Simulation summary

Task: estimate the DFT (PBE) result for Pt₂CoFeB₄ (space group Pm).
Answer: density of states within about 0.4 eV of the Fermi energy 0.301 states/eV per atom

Q: What does DFT (PBE) give for SrLaPd4Ge4 (space group P4/mmm) (1 + 1 superlattice)?
A: The density of states within about 0.4 eV of the Fermi energy is 0.605 states/eV per atom.